Simulation summary

Compound, Space group, Case, Method, Result, measured
tetragonal TbZnAsO, "P4/nmm, #129", -, r²SCAN, density ρ 7.58 g/cc; E_hull (compound itself excluded from the hull) -45 meV atom⁻¹, -
rhombohedral NaHfRuH6, "R3, #146", -, r²SCAN, density ρ 6.82 g/cc; cohesive energy of the solid 3.38 eV atom⁻¹; DOS at EF 0.324 per eV per atom, -
monoclinic TiOF2, "Cc, #9", -, r2SCAN+rVV10, density ρ 3.43 g/cc; E_hull (compound itself excluded from the hull) -32 meV atom⁻¹; cohesive energy of the solid 5.95 eV atom⁻¹, "TiOF2 (cubic, Pm-3m): density = 3.09 g/cm³ (X-ray diffraction)"
hexagonal NbN, "P-62m, #189", -, GGA-PBEsol, density ρ 7.89 g/cc; DOS at EF 0.15 per eV per atom, "NbN (fcc, Fm-3m): density = 8.4 g/cm³ (298 K)"
monoclinic CsRbBr5Cl, "P21/m, #11", non-spin-polarized, r2SCAN+rVV10, density ρ 3.90 g/cc; cohesive energy of the solid 2.44 eV atom⁻¹, -
tetragonal Ba3CTe, "P4/mbm, #127", -, r2SCAN+rVV10, density ρ 5.21 g/cc; E_hull (compound itself excluded from the hull) 386 meV atom⁻¹; cohesive energy of the solid 3.88 eV atom⁻¹; DOS at EF 0.64 per eV per atom, -
triclinic BiBeHBO4(OH), "P1, #1", -, r2SCAN+rVV10, density ρ 5.57 g/cc; E_hull (compound itself excluded from the hull) 36 meV atom⁻¹; cohesive energy of the solid 5.08 eV atom⁻¹, -
LiMg2Cd, Fm-3m, -, r²SCAN, density ρ 3.52 g/cc; cohesive energy of the solid 1.69 eV atom⁻¹; DOS at EF 0.242 per eV per atom, -
orthorhombic LuHf2Ru3Si3, "Amm2, #38", -, r2SCAN+rVV10, density ρ 10.81 g/cc; E_hull (compound itself excluded from the hull) 3 meV atom⁻¹; cohesive energy of the solid 6.80 eV atom⁻¹; DOS at EF 0.25 per eV per atom, -
cubic AlF3, "Fd-3m, #227", -, r2SCAN+rVV10, density ρ 2.51 g/cc; E_hull (compound itself excluded from the hull) 37 meV atom⁻¹; cohesive energy of the solid 5.47 eV atom⁻¹, "AlF3 (R-3c): density = 3.197 g/cm³ (293 K), cohesive energy = 5.35 eV per atom (heats of formation)"
tetragonal DyCd2In, "P4/mmm, #123", -, r²SCAN, density ρ 8.83 g/cc; E_hull (compound itself excluded from the hull) 15 meV atom⁻¹; DOS at EF 0.63 per eV per atom, -
tetragonal K2GeBr6, "I4/m, #87", -, r2SCAN+rVV10, density ρ 3.89 g/cc; E_hull (compound itself excluded from the hull) 34 meV atom⁻¹; cohesive energy of the solid 2.86 eV atom⁻¹, -